First-principles data

Formula; Space group; System; Theory; Remark; Result
LaZn2GaGe; P4/nmm; neutral Ge-on-Ga antisite defect, 40-atom cell; HSE; -; density of electronic states g(E) within roughly 0.4 eV on either side of the Fermi level 0.196 states/eV per atom
ScNbFeGe2; C2/m; -; r2SCAN+rVV10; doubtful: the average over energy may be far from the value at the Fermi level itself, and can even change the other way; density of electronic states g(E) within roughly 0.4 eV on either side of the Fermi level 0.667 states/eV per atom
Ni3Si4; R-3m; Sn dopant on a Si site (6-fold site), 1 in 16; r2SCAN+rVV10; -; density of electronic states g(E) within roughly 0.4 eV on either side of the Fermi level 0.295 states/eV per atom
Nb6PtAl; Pm-3; neutral Nb-on-Al antisite defect, 32-atom cell; HSE; -; density of electronic states g(E) within roughly 0.4 eV on either side of the Fermi level 0.899 states/eV per atom
YCu2Bi2Te2O4; I4/mmm; neutral Bi vacancy, 33-atom cell; SOGGA; -; density of electronic states g(E) within roughly 0.4 eV on either side of the Fermi level 0.391 states/eV per atom
Hf3TaS2Se6; P2/m; -; BEEF-vdW; -; density of electronic states g(E) within roughly 0.4 eV on either side of the Fermi level 0.301 states/eV per atom
Cs2NbCl4Br2; I4/mmm; -; TPSS; -; density of electronic states g(E) within roughly 0.4 eV on either side of the Fermi level 0.845 states/eV per atom
HfTi4NbN6; Pm; neutral N vacancy (next to 1 Nb and 5 Ti), 24-atom cell; r²SCAN; -; density of electronic states g(E) within roughly 0.4 eV on either side of the Fermi level 0.412 states/eV per atom
Fe2Co3Ge; P-3m1; neutral Co vacancy (next to 5 Fe and 3 Ge), 36-atom cell; r²SCAN; doubtful; "density of electronic states g(E) within roughly 0.4 eV on either side of the Fermi level 0.261 states/eV per atom; near-EF spin polarization 10.31 %"
PdAu12Ag3; P4/mmm; neutral Au vacancy (site 5 of 5), 32-atom cell; TM; -; density of electronic states g(E) within roughly 0.4 eV on either side of the Fermi level 0.312 states/eV per atom
Mg4IrPtAl2; P-6m2; -; HSE12; -; density of electronic states g(E) within roughly 0.4 eV on either side of the Fermi level 0.377 states/eV per atom
TiF3; Pm-3m; -; r2SCAN+rVV10; -; "density of electronic states g(E) within roughly 0.4 eV on either side of the Fermi level 0.543 states/eV per atom; near-EF spin polarization 99.88 %; max. atomic spin moment ms 0.791 μ_B"
Ag6ZnGa; P4/mmm; Ge dopant on a Ga site, 1 in 4; HSE12; -; density of electronic states g(E) within roughly 0.4 eV on either side of the Fermi level 0.250 states/eV per atom
Rh3NiB2; C2/m; neutral Ni vacancy, 36-atom cell; r²SCAN; -; density of electronic states g(E) within roughly 0.4 eV on either side of the Fermi level 0.603 states/eV per atom
HfTa; Pm-3m; -; MS0; -; "density of electronic states g(E) within roughly 0.4 eV on either side of the Fermi level 1.595 states/eV per atom; mixing enthalpy (reference states: Ta and Hf, both in space group Im-3m) 109.2 meV/atom"
Sc3PTe; P-1; neutral Sc vacancy (site 1 of 3), 30-atom cell; GGA-PBEsol; -; density of electronic states g(E) within roughly 0.4 eV on either side of the Fermi level 0.789 states/eV per atom
CaFe4Sb12; Im-3; neutral Ca interstitial, 34-atom cell; r2SCAN+rVV10; doubtful; "density of electronic states g(E) within roughly 0.4 eV on either side of the Fermi level 0.376 states/eV per atom; near-EF spin polarization 6.98 %; total spin moment ms of the cell 0.853 μ_B; max. atomic spin moment ms 1.181 μ_B"
famatinite-type Cu3AsSe4; -; Te dopant on a Se site, 1 in 16; r²SCAN; -; density of electronic states g(E) within roughly 0.4 eV on either side of the Fermi level 0.353 states/eV per atom
La2CoPd3Ge4; P4mm; Ca dopant on a La site (18-fold site), 1 in 8; GGA-PBEsol; -; density of electronic states g(E) within roughly 0.4 eV on either side of the Fermi level 0.654 states/eV per atom
Cs2Co3S4; C2/m; Rb dopant on a Cs site, 1 in 8; GGA-PBEsol; doubtful: it relaxed to a cell whose proportions differ from the given one's by over 8%; "density of electronic states g(E) within roughly 0.4 eV on either side of the Fermi level 0.793 states/eV per atom; near-EF spin polarization 3.30 %; total spin moment ms of the cell 8.515 μ_B; max. atomic spin moment ms 0.755 μ_B"
Hf3VN4; R-3m; Nb dopant on a Hf site (site 1 of 3), 5.56% Nb; rev-vdW-DF2; -; density of electronic states g(E) within roughly 0.4 eV on either side of the Fermi level 0.419 states/eV per atom
MgPd14In; P4/mmm; -; r²SCAN; -; density of electronic states g(E) within roughly 0.4 eV on either side of the Fermi level 1.112 states/eV per atom
V15Rh; Pm-3m; -; r²SCAN; -; density of electronic states g(E) within roughly 0.4 eV on either side of the Fermi level 1.383 states/eV per atom
NaTlSbCl6; P312; neutral O interstitial, 27-atom cell; SCAN; -; density of electronic states g(E) within roughly 0.4 eV on either side of the Fermi level 0.125 states/eV per atom
Ti2ZrMoSe7Te; Pm; -; rev-vdW-DF2; -; density of electronic states g(E) within roughly 0.4 eV on either side of the Fermi level 0.521 states/eV per atom
Zr3Ta4C7; P1; neutral C interstitial, 42-atom cell; vdW-DF3-opt1; -; density of electronic states g(E) within roughly 0.4 eV on either side of the Fermi level 0.286 states/eV per atom
HfZrO; P2/m; -; LAK; -; density of electronic states g(E) within roughly 0.4 eV on either side of the Fermi level 0.246 states/eV per atom
NbSe2 (niobium diselenide); P63/mmc; Sb dopant on a Se site (site 2 of 2), 1 in 32; HSE06+D3(BJ); doubtful: the cells may differ in a second way, such as a distortion that only some of them made, so their differences needn't come from the stated change; density of electronic states g(E) within roughly 0.4 eV on either side of the Fermi level 0.442 states/eV per atom
Pd7Al; Fm-3m; -; GGA-PBEsol; -; density of electronic states g(E) within roughly 0.4 eV on either side of the Fermi level 1.140 states/eV per atom
Cr2Rh3; I4/mmm; neutral O interstitial, 25-atom cell; HSE; -; density of electronic states g(E) within roughly 0.4 eV on either side of the Fermi level 0.616 states/eV per atom
ordered In0.25Ga0.75P; Pm-3m; -; MN12-SX; doubtful: the k-mesh, or the interpolation on it, may be too coarse; density of electronic states g(E) within roughly 0.4 eV on either side of the Fermi level 0.396 states/eV per atom
Ba2Pt2InPbGe4; P4mm; -; HSEsol; -; density of electronic states g(E) within roughly 0.4 eV on either side of the Fermi level 0.277 states/eV per atom